DFT results

[DFT-r2SCAN] periclase (magnesia), Al_Mg-Hᵢ pair, charge 0, Cs symmetry, local vibrational mode: the highest of 4: Δω_harm (H→D at the defect) = -524.5 cm^-1, ν(H)/ν(D) (harmonic, H → D at the defect) = 1.395
[DFT-r2SCAN] HfO2 (Pca21), C on O's site next to interstitial H, charge +1, at a 3-fold site of O, C1 symmetry, local vibrational mode: the 2nd highest of 4, a bend or wag of H across its bond to C: Δω_harm (H→D at the defect) = -318.9 cm^-1, ν(H)/ν(D) (harmonic, H → D at the defect) = 1.346, harmonic vibrational frequency shift on substituting ¹³C for the defect's ¹²C = -2.4 cm^-1, Δω_harm (¹⁶O → ¹⁸O at an O site 1.57 Å from the defect C) = -2.8 cm^-1
[DFT-r2SCAN] hexagonal La2O3 (P-3m1), N on O's site next to Sr on La's site, charge +3, at a 4-fold site of O, C1 but nearly Cs symmetry, local vibrational mode: the highest of 3 (remark: its lab check passed, but had no case like this): harmonic ¹⁴N → ¹⁵N isotope shift for the defect N atom = -21.1 cm^-1
[DFT-r2SCAN] zinc-blende aluminum arsenide (F4̄3m, cubic), C_As-Va_As pair, charge 0, Cs symmetry, local vibrational mode: the 11th highest of 11 found about its light atoms, mostly of atoms other than the defect's C, in a phonon gap (remark: its lab check passed, but had no case like this; the defect has a further local mode, which wasn't calculated): harmonic vibrational frequency shift on substituting ¹³C for the defect's ¹²C = -0.9 cm^-1
[DFT-r2SCAN] zinc-blende SiGe (F-43m), P on Si's site next to interstitial F, an ordered alloy, charge 0, Cs symmetry, local vibrational mode: the highest of 7, mostly of atoms other than the defect's F and P: change in harmonic wavenumber when one silicon-28 atom 1.83 Å from the defect's fluorine is replaced by silicon-30 = -6.9 cm^-1
[DFT-r2SCAN] 2H-aluminum nitride, Li_Al-Si_Al pair, charge -1, C1 symmetry, local vibrational mode: the only one, mainly a stretch of N-Si (remark: may lie within the host's longitudinal optical band): ²⁸Si→³⁰Si isotope shift of the harmonic frequency for the defect's Si atom = -5.9 cm^-1, ν_harm(¹⁵N) − ν_harm(¹⁴N) for substitution of one N at a distance of 1.71 Å from the defect Si = -17.9 cm^-1
[DFT-r2SCAN] hexagonal gallium(III) nitride, Li_Ga-Mn_Ga pair, charge 0, Cs symmetry, local vibrational mode: the 4th highest of 7, in a phonon gap (remark: its lab check passed, but had no case like this): harmonic frequency shift on replacing the defect's ⁷Li with ⁶Li = 8.4 cm^-1
[DFT-r2SCAN] zinc-blende InP (F-43m), C on P's site next to C on P's site, charge +2, Cs symmetry, local vibrational mode: the 2nd highest of 5, in a phonon gap (remark: its lab check passed, but had no case like this): ¹²C→¹³C isotope shift of the harmonic frequency with both defect C atoms substituted = -7.2 cm^-1
[DFT-r2SCAN] cubic Sc2O3 (Ia-3), vacancy of Sc next to interstitial H, charge 0, C1 symmetry, local vibrational mode: the 4th highest of 4, a bend or wag of H across its bond to O (remark: may lie within the host's longitudinal optical band): Δω_harm (¹⁶O → ¹⁸O at an O site 0.98 Å from the defect H) = -2.9 cm^-1
[DFT-r2SCAN] m-zirconium oxide, C_O-Y_Zr pair, charge +3, at a 3-fold site of O, C1 symmetry, local vibrational mode: the highest of 3, mainly a stretch of O-C (remark: its lab check passed, but had no case like this): harmonic vibrational frequency shift on substituting ¹³C for the defect's ¹²C = -30.7 cm^-1, Δω_harm (¹⁶O → ¹⁸O at an O site 1.30 Å from the defect C) = -23.6 cm^-1
[DFT-r2SCAN] C (carbon) (Fd3̄m, cubic), Mg_C-Hᵢ pair, charge 0, Cs symmetry, local vibrational mode: the highest of 2, mainly a stretch of C-H (remark: may depend on the cell's size and k-points; rough, as the stretch pulls hard on its neighbours): Δω_harm (H→D at the defect) = -1004.6 cm^-1, ν(H)/ν(D) (harmonic, H → D at the defect) = 1.375, isotopic shift Δω in the harmonic approximation (¹³C relative to ¹²C at a site 1.04 Å from the H of the defect) = -7.3 cm^-1
[DFT-r2SCAN] zinc-blende ZnSe, Li_Zn-Va_Zn pair, charge -1, Cs symmetry, local vibrational mode: the highest of 2: harmonic frequency shift on replacing the defect's ⁷Li with ⁶Li = 31.5 cm^-1
[DFT-r2SCAN] zinc-blende gallium(III) phosphide (F4̄3m, cubic), Si_Ga-Si_Ga pair, charge +1, C2v symmetry, local vibrational mode: the highest of 6, shared by the defect's Si and Si (remark: a nearby empty level may soften the modes too much): isotopic shift of the harmonic frequency on replacing both ²⁸Si atoms of the defect with ³⁰Si = -7.7 cm^-1
[DFT-r2SCAN] 3C-silicon carbide, B_C-B_Si pair, 3C polytype, charge -1, C3v symmetry, local vibrational mode: the 2nd highest of 2, 2-fold degenerate, in a phonon gap (remark: its lab check passed, but had no case like this): harmonic isotope shift for ¹¹B → ¹⁰B at both B atoms of the defect = 5.3 cm^-1
[DFT-r2SCAN] α-stannous oxide (P4/nmm, tetragonal), F_O-Hᵢ pair, charge 0, C2 but nearly C2v symmetry, local vibrational mode: the highest of 3: Δω_harm (H→D at the defect) = -412.1 cm^-1, ν(H)/ν(D) (harmonic, H → D at the defect) = 1.408
[DFT-r2SCAN] bixbyite indium sesquioxide, Sn_In-Oᵢ pair, charge +1, C1 symmetry, local vibrational mode: the only one found about its light atoms, mainly a stretch of O-O (remark: its lab check passed, but had no case like this): harmonic ¹⁶O → ¹⁸O isotope shift for the defect O atom = -26.5 cm^-1, Δω_harm (¹⁶O → ¹⁸O, one O at 1.48 Å from the defect O) = -25.0 cm^-1
[DFT-r2SCAN] α-germanium, C_Ge-Hᵢ pair, at the measured lattice, charge 0, C3v symmetry, local vibrational mode: the 4th highest of 4: Δω_harm (H→D at the defect) = -15.8 cm^-1, ν(H)/ν(D) (harmonic, H → D at the defect) = 1.035, harmonic vibrational frequency shift on substituting ¹³C for the defect's ¹²C = -15.7 cm^-1
[DFT-r2SCAN] wurtzite zinc(II) oxide (P6₃mc, hexagonal), Cu_Zn-Si_Zn pair, charge +2, C1 symmetry, local vibrational mode: the 2nd highest of 4 (remark: its lab check passed, but had no case like this): ²⁸Si→³⁰Si isotope shift of the harmonic frequency for the defect's Si atom = -12.1 cm^-1
[DFT-r2SCAN] argutite (germanium oxide), Al_Ge-N_O pair, charge +4, C1 symmetry, local vibrational mode: the highest of 4 found about its light atoms (remark: its lab check passed, but had no case like this; the defect has a further local mode, which wasn't calculated; further local modes may be missing): harmonic ¹⁴N → ¹⁵N isotope shift for the defect N atom = -21.5 cm^-1, Δω_harm (¹⁶O → ¹⁸O at an O site 1.26 Å from the defect N) = -21.3 cm^-1
[DFT-r2SCAN] zircon-type ZrSiO₄, Al_Si-Hᵢ pair, charge 0, C1 symmetry, local vibrational mode: the highest of 4, mainly a stretch of O-H (remark: rough, as the stretch pulls hard on its neighbours): Δω_harm (H→D at the defect) = -919.7 cm^-1, ν(H)/ν(D) (harmonic, H → D at the defect) = 1.374, Δω_harm (¹⁶O → ¹⁸O at an O site 0.98 Å from the defect H) = -10.8 cm^-1
[DFT-r2SCAN] cubic cadmium telluride, Na_Cd-Hᵢ pair, charge 0, C3v symmetry, local vibrational mode: the 2nd highest of 4, a bend or wag of H across its bond to Te, 2-fold degenerate: Δω_harm (H→D at the defect) = -107.8 cm^-1, ν(H)/ν(D) (harmonic, H → D at the defect) = 1.396
[DFT-r2SCAN] zinc-blende boron arsenide, point defect Hᵢ, charge -1, C3v symmetry, local vibrational mode: the 4th highest of 4, mostly of atoms other than the defect's H, in a phonon gap (remark: its lab check passed, but had no case like this): Δω_harm (H→D at the defect) = -9.4 cm^-1, ν(H)/ν(D) (harmonic, H → D at the defect) = 1.025, harmonic isotope shift for ¹¹B → ¹⁰B at a B atom 1.20 Å from the defect's H = 15.4 cm^-1